{"formula": "gaseous MnBr2", "case": "name: manganese dibromide", "xc": "binary-encounter-Bethe (BEB) theory on G0W0 levels//ωB97X-D3(BJ)", "remark": "not checked against measurements", "total electron impact ionisation cross-section at 100 eV [Å²]": 11.3, "total electron impact ionisation cross-section at 200 eV [Å²]": 8.83, "total electron impact ionisation cross-section at 500 eV [Å²]": 5.20, "total electron impact ionisation cross-section at 1000 eV [Å²]": 3.17}
{"formula": "gaseous ZrCl4(C2H4)", "case": "name: tetrachloro(ethylene)zirconium", "xc": "binary-encounter-Bethe (BEB) theory on G0W0 levels//ωB97X-D3(BJ)", "remark": "not checked against measurements", "total electron impact ionisation cross-section at 100 eV [Å²]": 22.2, "total electron impact ionisation cross-section at 200 eV [Å²]": 17.2, "total electron impact ionisation cross-section at 500 eV [Å²]": 9.91, "total electron impact ionisation cross-section at 1000 eV [Å²]": 5.96}
{"formula": "gaseous ZrCl4(thf)", "case": "name: tetrachloro(tetrahydrofuran)zirconium", "xc": "binary-encounter-Bethe (BEB) theory on G0W0 levels//ωB97X-D3(BJ)", "remark": "not checked against measurements", "total electron impact ionisation cross-section at 100 eV [Å²]": 29.2, "total electron impact ionisation cross-section at 200 eV [Å²]": 22.9, "total electron impact ionisation cross-section at 500 eV [Å²]": 13.3, "total electron impact ionisation cross-section at 1000 eV [Å²]": 8.04}
{"formula": "gaseous WF5(SMe)", "case": "name: pentafluoro(methanethiolato)tungsten", "xc": "binary-encounter-Bethe (BEB) theory on G0W0 levels//ωB97X-D3(BJ)", "remark": "not checked against measurements", "total electron impact ionisation cross-section at 100 eV [Å²]": 16.1, "total electron impact ionisation cross-section at 200 eV [Å²]": 14.0, "total electron impact ionisation cross-section at 500 eV [Å²]": 8.91, "total electron impact ionisation cross-section at 1000 eV [Å²]": 5.59}